Computed values

r²SCAN predicts that an O atom (bonded to 3 In; 3.78 Å from the defect) at interstitial H (charge +1; as a hydroxyl; nearest metals In at 2.6 Å, In at 2.7 Å, Zn at 2.7 Å, Zn at 2.8 Å and Zn at 3.0 Å) in amorphous In-Ga-Zn oxide (In:Ga:Zn = 2:1:2) (remark: not checked against measurements; a learned potential made the glass; without the cell's charged background, about 0.2 eV higher per unit of positive charge; with the core hole its sign may differ) has an initial-state contribution to the O 1s binding energy shift from the average over O atoms in the defect-free film of -0.16 eV and an initial-state oxygen 1s core-electron binding energy minus that of the same atom without the defect of 0.00 eV.

r²SCAN+rVV10 gives the reaction Ru(C6H6)(chd) → Ru(C6H6)* + chd (Ru(C6H6)(chd) = (benzene)(1,3-cyclohexadiene)ruthenium) on a-HfO2 with a surface OH coverage of 6.7 per nm² (1.19 nm² supercell) (remark: this method missed its lab check on barriers; a higher saddle may lie on the way; a lower path may exist; a structure isn't fully relaxed; crowded by its periodic images; one patch of a glass that a learned potential made; the saddle covers only part of the step; the saddle may be that of another motion) an activation energy E_a referenced to the adsorbed state of 2.81 eV and an E_TS − E(separated reactants) of 1.58 eV.

RPBE//r²SCAN+rVV10 predicts that the reaction Ge (adatom) + Sb (top layer) → Ge (top layer) + Sb (adatom) (incorporation of an adatom) on clean Si(001)-(2×1) capped with a single atomic layer of Sb (2.36 nm² surface cell) (remark: not checked against measurements; includes a rearrangement of the surface) has an incorporation energy (negative if favorable) of 0.09 eV.

HSE predicts that migration of the Be interstitial in beta-silicon nitride (P63/m, no. 176) (path: the lowest for long-range travel along one line, charge +2) (remark: a rival form or path lies close; not checked against measurements) has a minimum eigenvalue of ΔP_ij = P_ij(saddle) − ⟨P_ij(ground state)⟩, averaged over orientations, P being the elastic dipole tensor (positive for expansion) of -9.4 eV, a second-largest eigenvalue of the migration dipole tensor P_sad − ⟨P_gs⟩, ground state averaged over its orientations, positive sign for dilation of -8.8 eV and a largest eigenvalue of ΔP_ij = P_ij(saddle) − ⟨P_ij(ground state)⟩ averaged over orientations (positive for lattice expansion) of 0.3 eV.

harmonic transition-state theory on rev-vdW-DF2 predicts that the reaction N2* → 2 N* on Mo(110) precovered with 10.7 O per nm² (1.12 nm² cell) (remark: this method missed its lab check on clean surfaces' barriers; the layer has a lower arrangement that the search missed; the barrier may be far too high, as the path may not begin at the reactant's lowest pose; the layer rearranges into a higher form than its reference, and a lower one may exist) has a log10(k_f/s⁻¹) at 200 °C of -0.2, a log10(k_f/s⁻¹) at 300 °C of 1.9, a log10(k_f/s⁻¹) at 400 °C of 3.3 and a log10(reaction probability per collision from the gas) at 300 °C, site blocking by the layer ignored of -7.7.

r²SCAN on r²SCAN+rVV10 geometries gives a surface Si atom (bonded to 3 C, and to F of the adsorbate; 0.1 Å below the adsorbate-free surface's top heavy atom) beside reacted XeF2 (split into Xe (with no bond to the surface), HF (with H from the slab, with no bond to the surface) and F (on Si)) on 4H-SiC(0001) with a full monolayer of hydrogen atop the surface silicon atoms (θ = 1.02 nm⁻²) (remark: other products may be lower) a ground-state QTAIM charge of Si of 2.90 e and a q_Bader(Si) with the core hole (hole charge included) of 2.11 e.

transition-state theory on optB88-vdW//r²SCAN+rVV10 predicts that the reaction O-H* + MoF6 → O-MoF5* + HF at a full inhibitor layer of bis(dimethylamino)dimethylsilane (bound by SiMe2(NMe2)2 + H* → SiC4H12N* + C2H7N; 2.1 per nm²), less one molecule per cell, on amorphous SiO2 with 4.1 OH per nm² (1.45 nm² cell, gas at 10 Pa) (remark: not checked against measurements; its electronic state is in doubt; one patch of a glass that a learned potential made; the reference layer relaxed to a lower form; the slab has a lower form; with estimated vibrations) has a common logarithm of the net per-site reaction rate in s⁻¹ at 250 °C, competition from other reactions ignored of -4.3, a common logarithm of the net per-site reaction rate in s⁻¹ at 400 °C, competition from other reactions ignored of -3.2 and a common logarithm of the net per-site reaction rate in s⁻¹ at 550 °C, competition from other reactions ignored of -2.5.

r²SCAN+rVV10 gives ZnMe2 adsorbed on bare wurtzite ZnO(10-10) (coverage 0.75 × 10¹⁴ cm⁻², molecular state) (remark: at best metastable, as a reacted form is lower in r2SCAN+rVV10) a min. d(C–Zn), adsorbate C to surface Zn of 2.23 Å, a min. d(Zn–O), adsorbate Zn to surface O of 2.00 Å, a largest Δd(Zn-C) on adsorption of 0.145 Å and a largest Δd(C-H) on adsorption of 0.016 Å.

PBEsol on rescaled r²SCAN geometries predicts that a free-standing 0.47 nm diameter [100] nanowire of RuSi (Pm-3m) (4 atoms per repeat, as Ru2Si2, 300 K, current along the wire) (remark: not checked against measurements) has a ballistic conductance at E − E_F = -0.2 eV of 3.55 G₀, a ballistic conductance at E − E_F = -0.1 eV of 3.23 G₀, a ballistic conductance at E − E_F = +0.1 eV of 3.08 G₀ and a ballistic conductance at E − E_F = +0.2 eV of 3.76 G₀.

r²SCAN predicts that an H at an O vacancy site in amorphous In Zn oxide with In and Zn in the atomic ratio 2:1 (mean across sites) (remark: a learned potential made the glass; not checked against measurements; in r2SCAN it would probably ionise first at some sites) has a minimum barrier for a single hop converting M–H to hydroxyl, q = +1 of 1.16 eV and an easiest single-hop barrier for hydrogen migration among the metal cations, charge state +1 of 1.19 eV.

HSE06 on r²SCAN geometries gives an O atom (bonded to 1 In and 3 Zn at 1.91 to 2.25 Å) in amorphous In-Zn oxide (In:Zn = 1:5) (defect-free, quenched sample 1) (remark: such values missed their lab check; a learned potential made the glass) an oxygen-17 quadrupolar coupling C_Q of 2.72 MHz.

HISS + one-dimensional multiphonon theory with HSE06 coupling gives Rh on Ge's site in diamond-cubic Ge (Fd-3m) (net spin 0 μB at charge +1 and 1 μB at charge 0) (remark: the carrier changes its orbital on the way; from an extrapolated curve; other routes probably dominate; such values missed their lab check badly, and real capture can be far faster) a σ_n(T = 300 K) for direct multiphonon capture of an electron at a defect of charge +1 of 1.7e-23 cm².